formula; case; method; remark; result
Si–H bond cleavage in the silicon cluster model Si(SiH3)2(OH)-H by OH⁻ in aqueous solution; 3 further explicit waters, etchant at 1 mol/L, associative path; PBE0-D3(BJ)/SMD//B3LYP-D4; this method missed its lab check; "Gibbs free energy at 25 °C of adduct intermediate Int1 referenced to the infinitely separated reactants 19.6 kJ mol⁻¹; Gibbs free energy of the second intermediate (bond cleaved, new group on the central atom) relative to the separated reactants at 25 °C 25.6 kJ mol⁻¹"
HF-mediated Si–O bond cleavage of Si(OH)F2-OH in water; 3 further explicit waters, etchant at 1 mol/L, associative path; ωB97M-V/SMD//B3LYP-D4; this method missed its lab check; "Gibbs free energy at 25 °C of adduct intermediate Int1 referenced to the infinitely separated reactants 12.0 kJ mol⁻¹; relative free energy at 25 °C of the adduct formed as the second intermediate, with the sum of the isolated reactants set to zero 11.1 kJ mol⁻¹; Gibbs free energy of the product complex relative to the separated reactants at 25 °C 13.9 kJ mol⁻¹"
the aqueous cleavage of the Ge-O bond of Ge(OH)-OGeOH (a cluster model of GeO) by HF with H3O⁺; 3 further explicit waters, etchant at 1 mol/L, its parts already together, associative path; ωB97M-V/SMD//B3LYP-D4; this method missed its lab check; "Gibbs free energy at 25 °C of adduct intermediate Int1 referenced to the infinitely separated reactants -25.8 kJ mol⁻¹; Gibbs energy of the second transition state relative to the separated reactants (Ge-F forms, Ge-O breaks and H transfer, 25 °C) -3.8 kJ/mol; relative free energy at 25 °C of the adduct formed as the second intermediate, with the sum of the isolated reactants set to zero -35.2 kJ mol⁻¹; G(INT3, adduct) − G(separated reactants) at 25 °C -51.7 kJ mol⁻¹; Gibbs energy of the fourth transition state relative to the separated reactants (Ge-O forms and Ge-O breaks, 25 °C) -33.3 kJ/mol; Gibbs free energy of the product complex relative to the separated reactants at 25 °C -47.1 kJ mol⁻¹"
rupture of the B-N bond of the B(OH)2-NHBH2 cluster model of BN by water, aqueous; 3 further explicit waters, in pure water, associative path; r2SCAN-D4/SMD//B3LYP-D4; "this method missed its lab check; a structure keeps a stray imaginary mode"; Gibbs free energy at 25 °C of adduct intermediate Int1 referenced to the infinitely separated reactants 39.7 kJ mol⁻¹
P-O bond-breaking step in PSG wet etching by aqueous HF2⁻ (cluster model PO(OH)2-OPO(OH)2); 3 further explicit waters, etchant at 1 mol/L, associative path; r2SCAN-D4/SMD//B3LYP-D4; this method missed its lab check; Gibbs free energy at 25 °C of adduct intermediate Int1 referenced to the infinitely separated reactants -1.6 kJ mol⁻¹
Ga–As oxidation by Br2(aq) in GaAs modeled as the Ga(OH)2(H2O)-AsH2 cluster; 3 further explicit waters, etchant at 1 mol/L, multistep oxidation; PBE0-D3(BJ)/SMD//B3LYP-D4; "this method missed its lab check; includes the metal's uptake of water; the metal may hold too few waters"; G_rel(INT1), separated-reactant reference, intact bond and no new group other than water on the metal after the oxidant splits, 25 °C -154.5 kJ mol⁻¹
aqueous cleavage of the Ga-O bond of Ga(OH)2(H2O)-OIn(OH)2(H2O) (a cluster model of an oxide of In, Ga, Zn or Sn, such as IGZO or ITO) by HF2⁻; 3 further explicit waters, etchant at 1 mol/L, a path on which the metal first binds the new group; r2SCAN-D4/SMD//B3LYP-D4; "this method missed its lab check; includes the metal's uptake of water; the metal may hold too few waters; forms with a further bridge, which can be much lower, were left out"; "free-energy difference at 25 °C (first intermediate, with the bond intact and a non-water entering group attached to the metal, minus separated reactants) -72.0 kJ mol⁻¹; relative free energy of TS2 at 25 °C (Ga-F bond formation, separated reactants taken as zero) -57.1 kJ mol⁻¹; free energy of intermediate 2, with the bond unbroken and a new non-aqua ligand on the metal centre, relative to the isolated reactants at 25 °C -82.7 kJ mol⁻¹; Gibbs free energy of the product complex relative to the separated reactants at 25 °C -60.2 kJ mol⁻¹"
solution-phase oxidation by HO2⁻ of the Ge–Si linkage in GeH2F–SiH3 (a cluster mimicking SiGe, with water as solvent); 3 further explicit waters, etchant at 1 mol/L, multistep oxidation; LC-ωPBE-D3(BJ)/SMD//B3LYP-D4; this method missed its lab check; "Gibbs free energy at 25 °C of adduct intermediate Int1 referenced to the infinitely separated reactants 18.9 kJ mol⁻¹; ΔG_INT2 vs. infinitely separated reactants, intact bond, 25 °C 9.9 kJ mol⁻¹; relative Gibbs energy of intermediate 3 (separated reactants = 0), bond broken and nothing in its place, 25 °C 21.3 kJ mol⁻¹; Gibbs energy of the fourth transition state relative to the separated reactants (Ge-O forms and O-O breaks, 25 °C) 52.1 kJ/mol; Gibbs free energy of the product complex relative to the separated reactants at 25 °C -461.0 kJ mol⁻¹"